First-principles data

## clean (111)-oriented Cu2O surface, O atom (in CH3O3S; bonded to S; one of 2 alike) of reacted MeSO3H (split into CH3O3S (on Cu) and H (on O)), areal coverage of 0.81 per square nanometer
r2SCAN ΔSCF on r2SCAN+rVV10 geometries results
remark: its lab check passed, but had no case like this; another termination may be more stable; the surface is metastable, as it has a lower form; includes a rearrangement of the slab; other products may be lower
O 1s core-level binding energy (CLBE, from the surface's pre-adsorption vacuum level, aligned to one measured peak): 536.67 eV
O 1s CLS relative to the substrate component: 0.94 eV
O 1s core-level shift excluding final-state screening, relative to the same line of the substrate: -0.95 eV
O 1s core-level shift from the substrate line (final-state part only): 1.89 eV

## ZrSiO4 (I41/amd), Zr vacancy defect (Vac_Zr), net magnetization 0 μB (q = -2), 1 μB (q = -3)
HSE06 results
remark: a lower electronic state was found; one charge is never the lowest (negative U); the carrier changes its orbital on the way; one vibration describes it poorly; from an extrapolated curve; such barriers missed their lab check, and real ones can be far lower
classical electron-capture energy barrier from the crossing of the configuration-coordinate curves, initial charge -2: 0.02 eV

## Si2N2O (Cmc21), F substituting for O neighboring F substituting for O (F_O–F_O), charge-state-specific ground-state geometry
r2SCAN results
remark: the pair may not be bound; not checked against measurements
Ω_rel for q = -2 with EF at the valence-band maximum: -6.7 Å³
relaxation volume in charge state -2 with the Fermi level at the conduction band minimum: -28.0 Å³
biaxial strain coefficient of the formation energy ((001) plane, tensile strain positive) in charge state -2, Fermi energy at the valence-band maximum: 216 meV/%
slope of defect formation energy vs. tensile strain, uniaxial stress along [100], charge -2, Fermi level at the valence band edge: 153 meV/%

## Pt (Fm-3m), under [111] uniaxial tensile stress
r2SCAN results
remark: a lower, probably false magnetic state was set aside; past the first instability in r2SCAN
stored elastic energy at 5% elongation: 17.1 meV per atom
stored elastic energy at 7.5% elongation: 38.9 meV per atom
stored elastic energy at 10% elongation: 68.8 meV per atom
stored elastic energy at 12.5% elongation: 105.5 meV per atom
stored elastic energy at 15% elongation: 147.7 meV per atom
stored elastic energy at 17.5% elongation: 194.0 meV per atom

## monoclinic HfO2, Ir substituting for Hf (Ir_Hf), charge 0, spin 1/2, about C1 symmetry, nucleus: Ir with 6 O at 1.94 to 2.13 Å, part of the defect and with the most spin
r2SCAN on HSE06 geometries results
Voronoi spin population of the atom: 0.709 electrons

## Si0.5Ge0.5(100)-(2×1), with one H on each dimer atom, etch step (*Ge)2(*SiH)Ge• + CF4(g) → (*Ge)2(*SiH)GeF + CF3(g) (the dangling bond taking F from CF4), 1.22 nm² cell
r2SCAN+rVV10 results
remark: its k-points omit Γ, so the gap may be too wide; one random arrangement of the alloy
E_HOMO − E_vac of the slab before reaction: -4.99 eV
LUMO level of the slab before the etch step (E_vac = 0): -4.10 eV
highest occupied eigenvalue of the reacted slab, referenced to the vacuum level, with no gas-phase products present: -5.38 eV

## beta-Ga2O3 (C2/m), Fe substituting for Ga neighboring F substituting for O (Fe_Ga–F_O), charge 0, spin 2, on the O site with 3 Ga at a mean 1.91 Å and the Ga site with 6 O at a mean 2.00 Å, about C1 symmetry, nucleus: O with 2 Ga at 1.81 to 1.82 Å and 1 Fe at 1.98 Å, 1.98 Å from the atom with the most spin
PBEsol on HSE06 geometries results
¹⁷O isotropic hyperfine coupling constant: -14.1 MHz
¹⁷O dipolar hyperfine coupling T (A∥ = a_iso + 2T): -1.01 MHz
¹⁷O nuclear quadrupole coupling e²Qq/h: 5.72 MHz
Voronoi spin population of the atom: 0.095 electrons

## NiSi (Pnma), isolated 1.11 nm thick (001) slab, 16 atomic layers thick, terminated on each side by Si 0.59 Å above the next Ni plane before relaxation, ordered top-side Cl adsorption at 5.9×10¹⁴ atoms/cm²
r2SCAN results
Cl height above the topmost atom of the film: 2.03 Å
shortest Cl(ads)–Si interatomic distance: 2.06 Å

## bare Mo(110) surface, Hf atom (bonded to 4 O, and to Mo of the surface) of intact adsorbed Hf(OtBu)4, areal coverage of 0.65 per square nanometer
RPBE ΔSCF on r2SCAN+rVV10 geometries results
remark: its lab check passed, but had no case like this; its calibration, in a metal, may not carry over; less sure for a transition metal in a compound
Hf 4f7/2 binding energy (referenced to the Fermi level, calibrated to one measured line): 15.06 eV

## reaction 5 TiCl4(g) + 16 Si2Cl6(g) → Ti5Si3(s) + 29 SiCl4(g)
ωB97M-V with measured sublimation enthalpies and rev-vdW-DF2's formation energy of the solid results
remark: this method missed its lab check
ΔH_rxn(298 K): -6.53 eV

## reaction 2 MoOCl4(g) + 2/3 Si3H8(g) → MoSi2(s) + MoO2Cl2(g) + 3 Cl2(g) + 8/3 H2(g)
RPBE//rev-vdW-DF2 results
remark: this method missed its lab check, putting depositions too far uphill
ZPE-uncorrected reaction energy (electronic energies only): 4.52 eV
ΔrG at 200 °C, pi = 1 bar for every gas: 2.23 eV
ΔrG at 300 °C, pi = 1 bar for every gas: 1.80 eV
ΔrG at 400 °C, pi = 1 bar for every gas: 1.36 eV

## amorphous SiO2 on monolayer MoS2, Si atom (bonded to 3 O at 1.59 to 1.60 Å and 1 S at 2.33 Å; 2.6 Å from the defect's centre; 1.4 Å into the amorphous SiO2 from the interface) at an O vacancy (charge +2; 1.8 Å into the amorphous SiO2 from the interface) in a stack
HSE06 on HSE06+D3(BJ) geometries results
remark: one small model of the interface; includes a wider rearrangement of the stack
IAO partial charge on Si in the ground state: 1.68 e